Calculated properties

the aqueous conversion of [Fe(NH3)3(H2O)3]²⁺ (octahedral, quintet) to [Fe(NH3)3(H2O)2]²⁺ (trigonal bipyramidal, quintet), balanced by liquid water by PBE0-D3(BJ)/SMD//B3LYP-D4 with no outer waters (remark: not checked against measurements) => standard ΔG at 25 °C 5.0 kJ/mol
amorphous multicomponent oxide with In, Ga and Zn cations in a mole ratio of 3:1:2, Ga atom (bonded to 4 O; 3.76 Å from the defect) at an O vacancy holding one H (charge +1; as H on metal; the missing O was bonded to 4 In; nearest metals In at 2.0 Å, In at 2.3 Å, In at 2.4 Å, In at 2.4 Å and In at 3.4 Å) by LAK on r2SCAN geometries (remark: such values missed their lab check; a learned potential made the glass; the structure isn't a minimum in HSE06; includes a lasting rearrangement of the glass) => ⁷¹Ga quadrupolar coupling constant C_Q -17.4 MHz
amorphous In-Ga-Zn oxide (In:Ga:Zn = 4:1:1), O atom (bonded to 3 In and 1 Ga; 2.45 Å from the defect) at an O vacancy holding one H (charge +1; as H on metal; the missing O was bonded to 2 In and 2 Ga; nearest metals Ga at 1.8 Å, Ga at 2.0 Å, In at 2.3 Å, In at 2.4 Å and Ga at 3.4 Å) by LAK on r2SCAN geometries (remark: such values missed their lab check; a learned potential made the glass) => ¹⁷O C_Q 3.08 MHz
the gas-phase dissociative ionization e⁻ + RhMeF → RhMe + F⁺ + 2 e⁻ by r2SCAN-D4//ωB97X-D3(BJ) (remark: not checked against measurements; a ground state's spin is unsure) => thermochemical threshold at 0 K 21.51 eV
bare Ru(0001), C atom (in C2H6N; bonded to 3 H and N; one of 2 alike) of the adsorbed product of the step Hf(NMe2)4 → Hf(NMe2)3* + NMe2*, coverage 0.99 per nm² by r2SCAN ΔSCF on r2SCAN+rVV10 geometries (remark: its lab check passed, but had no case like this; the product may have lower forms) => C 1s binding energy (referenced to the Fermi level, calibrated to one measured line) 285.28 eV
unsupported (101) nanosheet comprising 3 cationic layers of orthorhombic Pbcn-Hf0.5Zr0.5O2, indexed with a = 4.9 Å, b = 5.7 Å, c = 5.2 Å, alternating Hf/Zr layers, no adsorbates by r2SCAN+rVV10 (remark: not checked against measurements; the film left that phase as it relaxed, and what it became depends on the search) => excess stress per surface in the direction of the 5.69 Å cell edge (positive values tensile) 1.29 N/m, half the slab's total excess 2D stress perpendicular to the 5.69 Å lattice vector (tensile positive) 5.43 N/m, magnitude of the shear component of the excess stress per face along the 5.69 Å axis 0.07 N/m
hydroxylated (101) surface of α-cristobalite SiO2, 4.9 OH nm⁻², all single silanols, reaction O-Si(nPr)Cl2* + H2O → O-SiCl2(OH)* + C3H8 (co-reactant's ligand exchange; following O-H* + Si(nPr)Cl3 → O-Si(nPr)Cl2* + HCl; the grafted Si is bonded to one O of the surface), 1.63 nm² surface cell by RPBE//r2SCAN+rVV10 (remark: r2SCAN+rVV10 missed its lab check on barriers; a higher saddle may lie on the way) => energy barrier measured from the adsorbed state 2.52 eV, ΔE_TS with reactants at infinite separation as reference 2.08 eV, reverse activation energy from the adsorbed products 3.19 eV
non-polar orthorhombic (Pbcn) HfO2 with Zr on 50% of the cation sites, with the dopants filling adjacent cation planes in turn, normal to the polar phase's a axis, supercell of Hf16Zr16O64, σ_ij = 0 for all components by r2SCAN+rVV10 => Q_Bader(Zr), mean 2.70 e, Q_Bader(Hf), mean 2.74 e, Q_Bader(O), mean -1.36 e
BaPtAs in P213, structure optimized with r2SCAN by PBEsol + Boltzmann transport with a constant mean free path (remark: not checked against measurements; without dispersion, so weakly bound layers or chains may lie too far apart) => transverse ordinary magnetoresistance Δρ/ρ_0 (three-axis mean, B × mean free path = 100 T·nm) 3.0 %, transverse ordinary magnetoresistance Δρ/ρ_0 (three-axis mean, B × mean free path = 1000 T·nm) 160 %, ordinary (orbital) longitudinal magnetoresistance averaged over three axes at a field–mean-free-path product of 100 T nm 0.38 %, ordinary (orbital) longitudinal magnetoresistance averaged over three axes at a field–mean-free-path product of 1000 T nm 5.5 %
Mo(110), with half a layer of O in threefold hollows (2×1), F atom (bonded to Hf, and to Mo of the surface; one of 2 alike) of intact adsorbed HfF4, coverage 0.89 per nm² by r2SCAN ΔSCF on r2SCAN+rVV10 geometries (remark: not checked against measurements) => ΔBE(F 1s) vs. F bonded to Hf in HfF4(g) (adsorbate-free surface work function Φ added) -2.91 eV, initial-state contribution to the F 1s core-level shift relative to F bonded to Hf in gas-phase HfF4, with the work function of the adsorbate-free surface added -0.14 eV, final-state component ΔE_final of the F 1s shift from F bonded to Hf in HfF4 gas, after addition of the work function of the surface without adsorbate -2.77 eV
a-Ta2O5 (4.7 OH/nm²), reaction O-H* + Ru(tmm)(CO)3 → O-Ru(CO)3(tmm·H)* (Ru(tmm)(CO)3 = tricarbonyl(trimethylenemethane)ruthenium) at a full inhibitor layer of bis(dimethylamino)dimethylsilane (bound by SiMe2(NMe2)2 + H* → SiC4H12N* + C2H7N; 3.1 per nm²), less one molecule per cell,, 10 Pa gas pressure, 1.27 nm² cell by transition-state theory on rev-vdW-DF2//r2SCAN+rVV10 (remark: not checked against measurements; from a constrained structure, not a true saddle; one patch of a glass that a learned potential made; the slab has a lower form; with estimated vibrations) => Arrhenius activation energy of the surface reaction starting from the adsorbed state at 250 °C 1.00 eV, common logarithm of the forward reaction rate coefficient (per second, from the adsorbed state) at 250 °C 3.3, common logarithm of the rate coefficient for the reverse process (per second) at 250 °C 7.8, lg(r_f / s⁻¹) per site, reverse reaction excluded, T = 250 °C -7.2
gas-phase reaction Rh(iPr-amd)(chd) + H2 → RhH(chd) + HiPr-amd, chd: 1,3-cyclohexadiene, iPr-amd: N,N'-diisopropylacetamidinato by CCSD(T)//PBE0-D3(BJ) (remark: not checked against measurements; the saddle lies below the separated products; oxidative addition wasn't searched) => enthalpy of activation at 298 K (one step, relative to separated reactants) 59.5 kJ/mol
interstitial H near the interface of SiO2 on Si0.75Ge0.25(110) strained to Si, 0.1 Å into the Si0.75Ge0.25 from interface 2, bonded to 1 O at charge +1, bonded to 1 Si at charge -1 by TASK (remark: one site in one model; a metastable level in HSE06; the same calculation in HSE06 missed its lab check) => thermodynamic charge-state transition energy (0/-1) from the valence band top of Si0.75Ge0.25 0.12 eV
amorphous InGaZnO4 generated with a cooling rate of 270 K/ps, O atom (bonded to 1 In and 3 Zn; 3.00 Å from the defect) at an O vacancy holding two H (charge 0; as two H on metals; the missing O was bonded to 1 In, 1 Ga and 2 Zn; nearest metals Ga at 1.8 Å, Zn at 2.0 Å, In at 2.2 Å, Zn at 2.3 Å and In at 3.6 Å) by HSE06 on r2SCAN geometries (remark: such values missed their lab check; a learned potential made the glass) => ¹⁷O C_Q 2.85 MHz
m-zirconium(IV) oxide, Co interstitial (Co_i) by r2SCAN (remark: a lower state may be missing) => number of unpaired electrons in the +4 charge state 3, number of unpaired electrons in the +3 charge state 2, number of unpaired electrons in the +2 charge state 1, number of unpaired electrons in the 0 charge state 1, number of unpaired electrons in the -1 charge state 0.0, local magnetic moment on the Co atom in charge state +4, within its PAW sphere 2.09 Bohr magnetons
gas-phase oxidative addition Rh(MeCp) + H2O → RhH(MeCp)(OH) by ωB97M-V//ωB97X-D3(BJ) (remark: this method missed its lab check on activation energies) => enthalpy of the singlet transition state relative to the separated reactants at 298 K 31.2 kJ/mol
Cl + Ga system (two neutral atoms in free space), lowest-energy electronic state found by scalar-relativistic r2SCAN => energy of the next electron configuration found above the lowest at 0.25 Å separation 0.62 eV, energy of the next electron configuration found above the lowest at 0.35 Å separation 0.10 eV, energy of the next electron configuration found above the lowest at 0.4 Å separation 0.44 eV, energy of the next electron configuration found above the lowest at 0.6 Å separation 0.53 eV
CH3CH2O on Ir(111) by rev-vdW-DF2 (remark: this method missed its lab check) => formation energy E_f with respect to gaseous CH4, H2O and H2 1.48 eV
AlN (wurtzite), La content 8.33% of all cation sites, adjacent basal planes filled in turn by La, single-domain configuration, supercell of Al44La4N48, σ_ij = 0 for all components by r2SCAN (remark: not checked against measurements) => piezoelectric coefficient e33 1.54 C/m², piezoelectric coefficient e31 -0.52 C/m², piezoelectric coefficient e15 -0.47 C/m², effective e31 of a clamped film -1.02 C/m²
otherwise hydrogen-saturated 2×1 silicon (001) surface, band of the antisymmetric deformation of GeH3 bonded to Ge (2 modes per cell) at the reacting site before the step GeH3* → GeH* + H2(g) (at the two atoms of one dimer (Ge-GeH3 and Ge-H)), cell area 2.4 nm² by r2SCAN+rVV10 (remark: not checked against measurements; this method's intensities are noisy on Si and Ge, and weak ones by twofold or more) => IR band intensity per simulation cell (electric field along the surface normal) 1.7 km/mol
gas-phase dissociative ionization e⁻ + TeH(iPr) → Te(iPr) + H⁺ + 2 e⁻ by PBE0-D3(BJ)//ωB97X-D3(BJ) (remark: not checked against measurements; a structure keeps a stray imaginary mode) => thermochemical threshold at 0 K 16.29 eV
(0001) surface of GaN, hydrogen-terminated away from the reaction site, reaction In(CH3)3(g) + NH2* → NH(In(CH3)2)* + CH4(g) (exchange with a surface group; the two bonds swap partners) at a surface Ga atom, three out of four top-layer atoms carry H, as does an Ga next to the site, 1.05 nm² simulation cell by transition-state theory on r2SCAN+rVV10 (remark: not checked against measurements; a higher saddle may lie on the way; the saddle covers only a later part of the step; the surface rearranged as it relaxed) => log10 of the number of barrier crossings per second per free site from the gas at 1 Torr, 900 °C 4.2, log10 of the number of barrier crossings per second per free site from the gas at 1 Torr, 1100 °C 3.6, log10(k/s⁻¹) from an intermediate at 700 °C 4.6, log10(k/s⁻¹) from an intermediate at 900 °C 6.0, log10(k/s⁻¹) from an intermediate at 1100 °C 7.1
o-Hf0.5Zr0.5O2 (Pca2₁, polar), ε = -3% (biaxial), (111) film, Hf16Zr16O64 SQS supercell, uniform P reversal, spacer and polar layers trading places by LDA (remark: the same calculation in r2SCAN+rVV10 missed its lab check; real films switch at far lower fields) => E_c (intrinsic, max. path slope, forward) 9.6 MV/cm, E_c,int from the path's maximum slope, backward direction 9.2 MV/cm
amorphous multicomponent oxide with In, Ga and Zn cations in a mole ratio of 5:1:6, In atom (neighbours O at 2.13, 2.14, 2.23, 2.23, 2.25 and 2.43 Å; nearest metal Zn at 3.29 Å; 3.11 Å from the defect) at interstitial H (charge 0; as H on metal; nearest metals Ga at 1.8 Å, Zn at 2.6 Å, Zn at 2.7 Å, Ga at 2.7 Å and In at 3.1 Å) by r2SCAN (remark: a learned potential made the glass; this method's Ga and In couplings were 30 to 70% too small in two measured radicals; the isotropic part lacks core polarization; this form is never the stable one in HSE06) => ¹¹⁵In isotropic hyperfine coupling constant -47.4 MHz, smallest-magnitude principal value of the ¹¹⁵In hyperfine tensor -46.0 MHz, A_mid(¹¹⁵In) (hyperfine principal value of intermediate magnitude) -46.3 MHz, principal value of A(¹¹⁵In) with the largest magnitude -49.9 MHz
pristine (010) facet of Pnma NiSi (smallest lattice constant b), Cl atom (bonded to Si of the surface) of reacted MoCl5 (split into Cl4Mo (on Ni and Si) and Cl (on Si)), adsorption density 0.89 nm⁻² by RPBE ΔSCF on r2SCAN+rVV10 geometries (remark: its lab check passed, but had no case like this; the thin slab distorts; the surface is metastable, as it has a lower form; other products may be lower) => Cl 2p3/2 binding energy (referenced to the Fermi level, calibrated to one measured line) 198.46 eV
Pca21-phase ZrO2 doped with 6.25% Ga and 6.25% Sc (cation-site basis) and containing 3.12% compensating O vacancies (O-site basis), fully relaxed (zero stress), one Zr28Ga2Sc2O62 SQS realization, single ferroelectric domain, Voigt axes 1 ∥ long lattice vector and 3 ∥ P counted from fluorite by r2SCAN (remark: not checked against measurements; the polar phase is strongly distorted; uncertain, as one strain is very soft; functionals disagree widely) => piezoelectric modulus d33 -1.7 pm/V
gaseous HfCl, name: hafnium monochloride by binary-encounter-Bethe (BEB) theory on Hartree-Fock orbitals with an ωB97M-V threshold (remark: not checked against measurements; its ionization threshold is unsure; Hartree-Fock's electronic state may differ from DFT's) => peak electron-impact total ionization cross section (TICS) 8.99 Å², electron impact energy at maximum σ_ion 56 eV
CH3OH adsorbed on Al-terminated Al3Ti(110) by r2SCAN+rVV10//rev-vdW-DF2 (remark: the same calculation in rev-vdW-DF2 missed its lab check) => E_ads (negative if bound) -0.77 eV, formation energy E_f with respect to gaseous CH4, H2O and H2 0.51 eV
Mo(PF3)2 adsorbed on Si-terminated tetragonal MoSi2(112) by r2SCAN+rVV10//rev-vdW-DF2 (remark: the same calculation in rev-vdW-DF2 missed its lab check) => formation energy (reference phases: Mo(s), HF(g), PH3(g), H2(g)) -6.02 eV
isolated slab with 8 metal-atom layers built from bulk ferroelectric Pca21 HfO2 in the (101) orientation, polar axis: c, cell area: 36 Å², HCl uptake: 3 per face per cell, face labels: as-cut polarization by r2SCAN on r2SCAN+rVV10 geometries (remark: not checked against measurements; the film left that phase as it relaxed, and what it became depends on the search; sensitive to the arrangement of H) => vacuum level difference between the polar faces (positive minus negative) -0.29 eV
CHCH(C)O on Rh(211) by rev-vdW-DF2 (remark: this method missed its lab check) => formation energy E_f with respect to gaseous CH4, H2O and H2 3.80 eV
the gas-phase reaction GaCl2(OtBu) → GaCl2(OH) + Me2C=CH2 by ωB97M(2)//PBE0-D3(BJ) (remark: not checked against measurements) => ΔH‡_298K for a single step 225.9 kJ/mol